First-principles data

## Ti17O24N6 [C2]
r2SCAN+U shifted to the HSE06 gap results
refractive index at long wavelengths: 2.68
electronic permittivity: 7.16
refractive index at 589 nm: 2.24
birefringence at long wavelengths: 0.274
birefringence at 589 nm: 0.335
onset of direct absorption at 1 per μm: 1.16 eV

## Tl3SmSc2Te6 [C2/m]
r2SCAN+rVV10 shifted to the HSE06 gap results
refractive index at long wavelengths: 3.14
electronic permittivity: 9.84
refractive index at 589 nm: 3.84
birefringence at long wavelengths: 0.090
birefringence at 589 nm: 0.040
onset of direct absorption at 1 per μm: 1.80 eV

## C10H6N2O4S2 [P21/c]
r2SCAN+rVV10 shifted to the HSE06 gap results
refractive index at long wavelengths: 1.99
electronic permittivity: 3.97
refractive index at 589 nm: 1.60
birefringence at long wavelengths: 0.467
birefringence at 589 nm: 0.932
onset of direct absorption at 1 per μm: 1.83 eV

## C9H7FO4 [P-1]
r2SCAN+rVV10 shifted to the HSE06 gap results
refractive index at long wavelengths: 1.74
electronic permittivity: 3.02
refractive index at 589 nm: 1.79
birefringence at long wavelengths: 0.446
birefringence at 589 nm: 0.513
Abbe number: 19

## C12H13ClN2O [Pmn21]
r2SCAN+rVV10 shifted to the HSE06 gap results
refractive index at long wavelengths: 1.72
electronic permittivity: 2.97
refractive index at 589 nm: 1.77
birefringence at long wavelengths: 0.161
birefringence at 589 nm: 0.185
Abbe number: 24

## Y2AgAuO4 [P-6m2]
r2SCAN shifted to the HSE06 gap results
refractive index at long wavelengths: 2.17
electronic permittivity: 4.73
refractive index at 589 nm: 2.27
birefringence at long wavelengths: 0.103
birefringence at 589 nm: 0.149
Abbe number: 15

## Cs4AtBr3 [Cmmm]
r2SCAN shifted to the HSE06 gap + SOC results
refractive index at long wavelengths: 1.68
electronic permittivity: 2.81
refractive index at 589 nm: 1.71
birefringence at long wavelengths: 0.002
birefringence at 589 nm: 0.003
Abbe number: 26

## CaY2F8 [Cm]
r2SCAN shifted to the HSE06 gap results
refractive index at long wavelengths: 1.52
electronic permittivity: 2.32
refractive index at 589 nm: 1.53
birefringence at long wavelengths: 0.038
birefringence at 589 nm: 0.040
Abbe number: 100

## NaPdUS3 [Cmcm]
r2SCAN shifted to the HSE06 gap results
refractive index at long wavelengths: 3.07
electronic permittivity: 9.44
refractive index at 589 nm: 2.70
birefringence at long wavelengths: 0.836
birefringence at 589 nm: 0.768
onset of direct absorption at 1 per μm: 1.37 eV

## C5H11NO [P21/c]
r2SCAN+rVV10 shifted to the HSE06 gap results
refractive index at long wavelengths: 1.56
electronic permittivity: 2.44
refractive index at 589 nm: 1.57
birefringence at long wavelengths: 0.093
birefringence at 589 nm: 0.099
Abbe number: 64

## Ca2GeB2O7 [P-421m]
r2SCAN shifted to the HSE06 gap results
refractive index at long wavelengths: 1.73
electronic permittivity: 2.99
refractive index at 589 nm: 1.74
birefringence at long wavelengths: 0.003
birefringence at 589 nm: 0.004
Abbe number: 68

## C4H20B6N2O14 [P-1]
r2SCAN+rVV10 shifted to the HSE06 gap results
refractive index at long wavelengths: 1.54
electronic permittivity: 2.36
refractive index at 589 nm: 1.55
birefringence at long wavelengths: 0.070
birefringence at 589 nm: 0.072
Abbe number: 87

## Sr5Ta4O15 [P-3c1]
r2SCAN shifted to the HSE06 gap results
refractive index at long wavelengths: 2.02
electronic permittivity: 4.07
refractive index at 589 nm: 2.06
birefringence at long wavelengths: 0.089
birefringence at 589 nm: 0.095
Abbe number: 35

## TlAgPuS3 [Cmcm]
r2SCAN shifted to the HSE06 gap results
refractive index at long wavelengths: 2.99
electronic permittivity: 8.95
refractive index at 589 nm: 2.47
birefringence at long wavelengths: 0.394
birefringence at 589 nm: 0.491
onset of direct absorption at 1 per μm: 1.26 eV

## Li3CmI6 [C2]
r2SCAN+rVV10 shifted to the HSE06 gap results
refractive index at long wavelengths: 2.01
electronic permittivity: 4.02
refractive index at 589 nm: 2.06
birefringence at long wavelengths: 0.017
birefringence at 589 nm: 0.020
Abbe number: 24

## LiUI6 [P-31m]
r2SCAN+rVV10 shifted to the HSE06 gap results
refractive index at long wavelengths: 2.29
electronic permittivity: 5.23
refractive index at 589 nm: 2.74
birefringence at long wavelengths: 0.044
birefringence at 589 nm: 0.412
onset of direct absorption at 1 per μm: 1.82 eV

## CsLiTl2Br8 [R32]
r2SCAN+rVV10 shifted to the HSE06 gap results
refractive index at long wavelengths: 2.00
electronic permittivity: 3.99
refractive index at 589 nm: 2.13
birefringence at long wavelengths: 0.076
birefringence at 589 nm: 0.116
Abbe number: 7.5

## Lu6SeO12 [R-3]
r2SCAN shifted to the HSE06 gap results
refractive index at long wavelengths: 1.98
electronic permittivity: 3.91
refractive index at 589 nm: 2.01
birefringence at long wavelengths: 0.005
birefringence at 589 nm: 0.000
Abbe number: 41

## TlFeSe2 [C2/m]
r2SCAN+rVV10 shifted to the HSE06 gap results
refractive index at long wavelengths: 3.00
electronic permittivity: 9.03
refractive index at 589 nm: 3.99
birefringence at long wavelengths: 0.171
birefringence at 589 nm: 0.356
onset of direct absorption at 1 per μm: 1.97 eV

## Cs2CuCdBr6 [I4/mmm]
r2SCAN+rVV10 shifted to the HSE06 gap results
refractive index at long wavelengths: 2.13
electronic permittivity: 4.55
refractive index at 589 nm: 3.10
birefringence at long wavelengths: 0.221
birefringence at 589 nm: 1.429
onset of direct absorption at 1 per μm: 1.81 eV

## C8H4Br6 [P21/c]
r2SCAN+rVV10 shifted to the HSE06 gap results
refractive index at long wavelengths: 1.93
electronic permittivity: 3.73
refractive index at 589 nm: 1.99
birefringence at long wavelengths: 0.072
birefringence at 589 nm: 0.074
Abbe number: 22

## In2IrO6 [Pnnm]
r2SCAN shifted to the HSE06 gap results
refractive index at long wavelengths: 2.62
electronic permittivity: 6.84
refractive index at 589 nm: 3.46
birefringence at long wavelengths: 0.710
birefringence at 589 nm: 2.343
onset of direct absorption at 1 per μm: 1.83 eV

## RbCuZrS3 [Cmcm]
r2SCAN shifted to the HSE06 gap results
refractive index at long wavelengths: 2.59
electronic permittivity: 6.73
refractive index at 589 nm: 2.95
birefringence at long wavelengths: 0.428
birefringence at 589 nm: 0.637
onset of direct absorption at 1 per μm: 1.54 eV

## SrBi2SnO6 [R3]
r2SCAN shifted to the HSE06 gap + SOC results
refractive index at long wavelengths: 2.27
electronic permittivity: 5.13
refractive index at 589 nm: 2.38
birefringence at long wavelengths: 0.064
birefringence at 589 nm: 0.086
Abbe number: 13